First-principles data

formula	functional	one-dimensional rms displacement of W atoms at 0 K [Å]	one-dimensional rms displacement of S atoms at 0 K [Å]
2H-tungsten disulfide	r²SCAN+rVV10	0.027	0.043